Calculated properties

According to HSE, Mg on Zn's site next to interstitial O in InGaZnO4 [P2/m] (with its cations ordered, in its lowest form at each charge) (remark: the pair may not be bound; not checked against measurements) has a change in defect formation energy at -1.5% volumetric strain under hydrostatic deformation, charge state 0 of 133 meV, a change in defect formation energy at +1.5% volumetric strain under hydrostatic deformation, charge state 0 of -130 meV, a formation enthalpy change of the defect in charge state 0 with -2% equibiaxial strain in the (001) plane of 264 meV, a formation enthalpy change of the defect in charge state 0 with +2% equibiaxial strain in the (001) plane of -229 meV, a strain-induced shift in formation energy for charge state q = 0, uniaxial stress along [100], ε = -1% of 51 meV and a strain-induced shift in formation energy for charge state q = 0, uniaxial stress along [100], ε = +1% of -52 meV.

At the transition-state theory on ωB97M-V//r²SCAN+rVV10 level, the reaction O-[C3H9Si]* + Si2Cl6 → O-Si(SiCl3)Cl2* + [C3H9Si]Cl at a full inhibitor layer of (dimethylamino)trimethylsilane (bound by SiMe3(NMe2) + H* → SiC3H9* + C2H7N; 2.8 per nm²) on OH-terminated amorphous SiO2 (4.1 OH nm⁻²) (1.45 nm² periodic slab, gas held at 10 Pa) (remark: not checked against measurements; an unconfirmed saddle; one patch of a glass that a learned potential made; the slab has a lower form; with estimated vibrations) shows an Arrhenius activation energy of the reaction from the adsorbed state at 400 °C of 1.93 eV, a decadic logarithm of the rate coefficient in s⁻¹ for reaction out of the adsorbed state at 400 °C of -2.9, a log10 k_r (reverse reaction, k_r in s⁻¹) at 400 °C of -0.9 and a log10 γ (γ = reaction probability per collision) at 400 °C of -16.4.